Simulation summary

[DLPNO-CCSD(T)/CBS//B3LYP-D4 plus ωB97M-V/SMD solvation] conversion of HOCl and SiH(OH)2(SiH3) to HCl and SiH(OH)2(OSiH3) in an aqueous medium, solutes in molecular (undissociated) form, 1 M in pure water, implicit solvation only (remark: checked against only a few measurements): Gibbs free energy of reaction at 25 °C = -468.8 kJ mol⁻¹
[ωB97M-V/SMD//B3LYP-D4] conversion of CH3C(O)OOH and SiF(OH)2(CH3) to CH3COOH and SiF(OH)2(OCH3) in an aqueous medium, solutes in molecular (undissociated) form, 1 M in pure water, implicit solvation only (remark: checked against only a few measurements): Gibbs free energy of reaction at 25 °C = -324.0 kJ mol⁻¹, ΔrE (electronic) = -333.6 kJ mol⁻¹
[LC-ωPBE-D3(BJ)/SMD//B3LYP-D4] the aqueous reaction HF + Si(OH)3(Si(GeH3)(SiH3)2) → SiF(OH)3 + SiH(GeH3)(SiH3)2, undissociated molecules at 1 mol/L in pure water, no explicit solvent (remark: checked against only a few measurements; the continuum hydrates HF too weakly): Gibbs free energy of reaction at 25 °C = -132.5 kJ mol⁻¹
[PBE0-D3(BJ)/SMD//B3LYP-D4] aqueous-phase reaction of In(OH)2(OInCl2(H2O))(H2O) with H2O to give InCl2(OH)(H2O) and In(OH)3(H2O), solutes in molecular (undissociated) form, 1 M in pure water, implicit solvation only (remark: checked against only a few measurements): Gibbs free energy of reaction at 25 °C = 46.3 kJ mol⁻¹
[ωB97M-V/SMD//B3LYP-D4] the aqueous reaction HF + Al(OH)2(AsH2)(H2O) → AsH3 + AlF(OH)2(H2O), undissociated molecules at 1 mol/L in pure water, no explicit solvent (remark: checked against only a few measurements; the continuum hydrates HF too weakly): Gibbs free energy of reaction at 25 °C = -142.4 kJ mol⁻¹, ΔrE (electronic) = -135.2 kJ mol⁻¹
[ωB97M-V/C-PCM//B3LYP-D4] conversion of Si(NH2)2(OSiH3)(NHSiH3) and H2O2 to SiH3(NH2) and Si(NH2)2(OOH)(OSiH3) in an aqueous medium, solutes in molecular (undissociated) form, 1 M in pure water, implicit solvation only (remark: checked against only a few measurements): Gibbs free energy of reaction at 25 °C = -23.7 kJ mol⁻¹
[PBE0-D3(BJ)/SMD//B3LYP-D4] conversion of SiH2F(SiH3) and NH2OH to SiH2F(ONH2) and SiH4 in an aqueous medium, solutes in molecular (undissociated) form, 1 M in pure water, implicit solvation only (remark: checked against only a few measurements): Gibbs free energy of reaction at 25 °C = -85.6 kJ mol⁻¹
[LC-ωPBE-D3(BJ)/SMD//B3LYP-D4] conversion of Br2 and Cd(OH)(TeH)(H2O)2 to TeHBr and CdBr(OH)(H2O)2 in an aqueous medium, solutes in molecular (undissociated) form, 1 M in pure water, implicit solvation only (remark: checked against only a few measurements): Gibbs free energy of reaction at 25 °C = -153.7 kJ mol⁻¹
[ωB97M-V/C-PCM//B3LYP-D4] transformation of Si(OH)3(Si(GeH3)3) into Si(OH)4 and SiH(GeH3)3 by reaction with H2O under aqueous conditions, solutes in molecular (undissociated) form, 1 M in pure water, implicit solvation only (remark: checked against only a few measurements): Gibbs free energy of reaction at 25 °C = -119.2 kJ mol⁻¹
[LC-ωPBE-D3(BJ)/SMD//B3LYP-D4] the aqueous reaction H2O + Zr(OH)(OSiH3)3 → SiH3(OH) + Zr(OH)2(OSiH3)2, undissociated molecules at 1 mol/L in pure water, no explicit solvent (remark: checked against only a few measurements): Gibbs free energy of reaction at 25 °C = 20.7 kJ mol⁻¹
[LC-ωPBE-D3(BJ)/SMD//B3LYP-D4] conversion of NH2OH and Ge(OH)3(GeH3) to Ge(OH)3(ONH2) and GeH4 in an aqueous medium, solutes in molecular (undissociated) form, 1 M in pure water, implicit solvation only (remark: checked against only a few measurements): Gibbs free energy of reaction at 25 °C = 6.9 kJ mol⁻¹